Calculated properties

With GGA-PBEsol, we obtain for a neutral Tl vacancy (VTl) in cubic TlMgF3 (Pm-3m, cubic) (40-atom cell) (remark: doubtful) a total magnetic moment per cell of 0.390 Bohr magnetons and a largest local spin magnetic moment μ_spin of 0.048 Bohr magnetons.

Calculations on In substituting for Fe (15-fold site) in Fe5Si3 (P63/mcm) (1 in 20) with GGA-PBEsol (remark: doubtful) yield a total magnetic moment per cell of 25.38 Bohr magnetons.

With r2SCAN+rVV10, we obtain for a Pt dopant on a Bi site (PtBi) in rhombohedral FeBiO3 (R3c, rhombohedral) (1 in 8) a total magnetic moment per cell of 1 Bohr magnetons and a largest local spin magnetic moment μ_spin of 3.864 Bohr magnetons.

With GGA-PBEsol, we obtain for a P dopant on a S site (PS) in orthorhombic PdCs2S2 (Immm, orthorhombic) (1 in 14) a total magnetic moment per cell of 1 Bohr magnetons and a largest local spin magnetic moment μ_spin of 0.279 Bohr magnetons.

Calculations on a neutral F vacancy (next to 2 Ni) in a sheet of NiBi2F8 (33-atom cell) with BEEF-vdW yield a total magnetic moment per cell of 5 Bohr magnetons and a largest local spin magnetic moment μ_spin of 1.656 Bohr magnetons.

Calculations on a neutral F vacancy (VF) (site 2 of 3) in Ruddlesden-Popper Ni2K3F7 (24-atom cell) with r²SCAN (remark: not the ground state) yield a total magnetic moment per cell of 7 Bohr magnetons and a largest local spin magnetic moment μ_spin of 1.771 Bohr magnetons.

With LDA (VWN), we obtain for W substituting for Bi (next to 3 S) in Bi3Te2S (P-3m1) (16.7% W) (remark: doubtful) a total magnetic moment per cell of 0.000 Bohr magnetons and a largest local spin magnetic moment μ_spin of 0.000 Bohr magnetons.

Calculations on a Bi dopant on a Se site (BiSe) (site 3 of 3) in monoclinic ordered W0.75Mo0.25Se0.75Te1.25 (Cm, monoclinic) (1 in 6) with HSE (remark: doubtful: a missing or small moment may come from starting with too little spin, or none) yield a total magnetic moment per cell of 0.000 Bohr magnetons and a largest local spin magnetic moment μ_spin of 0.000 Bohr magnetons.

Calculations on a neutral Pb-on-K antisite (PbK) in orthorhombic PbCuK2N6O12 (Fmmm, orthorhombic) (44-atom cell) with GGA-PBEsol (remark: doubtful) yield a total magnetic moment per cell of 0.985 Bohr magnetons.

Calculations on a Sb dopant on a S site (SbS) (site 1 of 8) in trigonal SnZr2HfS8 (P3m1, trigonal) (1 in 24) with revTPSS (remark: doubtful: the moment doesn't fit the electron count, so bands are partly filled on this k-mesh) yield a total magnetic moment per cell of 0.750 Bohr magnetons and a largest local spin magnetic moment μ_spin of 0.133 Bohr magnetons.

Calculations on a neutral Se vacancy (VSe) (6-fold site) in trigonal Al2Ca2Se5 (P-3m1, trigonal) (36-atom cell) with GAM (remark: doubtful) yield a total magnetic moment per cell of 0.222 Bohr magnetons and a largest local spin magnetic moment μ_spin of 0.006 Bohr magnetons.

Calculations on a C dopant on a N site (CN) (site 1 of 2) in orthorhombic CaSiN2 (Pna21, orthorhombic) (1 in 16) with GGA-PBEsol yield a total magnetic moment per cell of 1 Bohr magnetons and a largest local spin magnetic moment μ_spin of 0.367 Bohr magnetons.

With GGA-PBEsol, we obtain for a F dopant on an O site (FO) (site 3 of 7) in triclinic Mo2K2O7 (P-1, triclinic) (1 in 28) a total magnetic moment per cell of 1 Bohr magnetons and a largest local spin magnetic moment μ_spin of 0.447 Bohr magnetons.

Calculations on a Rh dopant on a Ta site (RhTa) in M'-TaYO4 (P2/c, monoclinic) (1 in 4) with AM05+U+SOC yield a total magnetic moment per cell of 1.962 Bohr magnetons, a largest local spin magnetic moment μ_spin of 0.936 Bohr magnetons and a magnitude of the largest atomic orbital magnetic moment of 0.095 Bohr magnetons.

Calculations on a neutral Mg vacancy (site 2 of 2) in Mg3CdF8 (Cmmm) (24-atom cell) with GGA-PBEsol yield a total magnetic moment per cell of 2 Bohr magnetons and a largest local spin magnetic moment μ_spin of 0.327 Bohr magnetons.

Calculations on an Ag dopant on an Y site (AgY) in thortveitite-type Y2Si2O7 (25% Ag) with r2SCAN+D3(BJ)-ATM yield a total magnetic moment per cell of 2 Bohr magnetons and a largest local spin magnetic moment μ_spin of 0.796 Bohr magnetons.